DFT results

Q: What does Boltzmann equation in r2SCAN give for LiSm<sub>2</sub>IrO<sub>6</sub> in P2<sub>1</sub>/c, #14 (remark: without scattering by spins)?
A: The ratio of the best direction's lattice thermal conductivity to the worst's at 300 K by the Boltzmann equation in r2SCAN is 1.31, the lattice thermal conductivity in its worst direction at 300 K by the Boltzmann equation in r2SCAN is 3.36 W/(m K) and the mean lattice thermal conductivity in r2SCAN at 300 K is 3.86 W/(m K).

As measured, PtS2 (P-3m1) has a band gap of 0.95 eV.
Q: What does DD-r2SCANH with spin-orbit coupling give for 1T-PtS<sub>2</sub>?
A: The calculated band gap is 0.73 eV.

Q: What does r2SCAN give for the (10-12) surface of Ti2SiC in P63/mmc?
A: The surface energy is 2.41 J/m2.

Task: estimate the r2SCAN result for HfWB<sub>4</sub> in Pbam, #55 (non-spin-polarized).
Answer: volume 9.8 Å³/atom

As measured, MgSnO3 (phase not stated) has a thermal conductivity of 0.0808 W/(cm K), or 8.08 W/(m K) (321.7 K, bulk density 5.18 g/cm3, water absorption 0.26%).
Q: What does Boltzmann equation in PET-MAD, on a structure that the potential relaxed and DFT didn't give for MgSnO3 in R-3 (temperature: 300)?
A: The mean lattice thermal conductivity at 300 K by the Boltzmann equation in a learned potential is 13.94 W/(m K), the lattice thermal conductivity in its best direction at 300 K by the Boltzmann equation in a learned potential is 14.16 W/(m K), the lattice thermal conductivity in its worst direction at 300 K by the Boltzmann equation in a learned potential is 13.50 W/(m K), the ratio of the best direction's lattice thermal conductivity to the worst's at 300 K by the Boltzmann equation in a learned potential is 1.05, the mean lattice thermal conductivity with one isotope of each element at 300 K by the Boltzmann equation in a learned potential is 14.28 W/(m K) and the mean width of the phonons, as a share of their frequency, at 300 K by the Boltzmann equation in a learned potential is 1.24 %.

Q: What does r2SCAN+rVV10 give for Cs2AgNbTe4 in P-1?
A: The density is 5.15 g/cm³, the energy above competing phases is 31 meV/atom and the cohesive energy is 3.48 eV/atom.

Task: estimate the r2SCAN result for La<sub>3</sub>Ga<sub>5</sub>O<sub>12</sub>(120) in Pm, #6.
Answer: surface energy 1.14 J/m2

Q: What does r2SCAN+rVV10 give for HgSn2Se3 in C2/c?
A: The calculated band gap is 0.58 eV.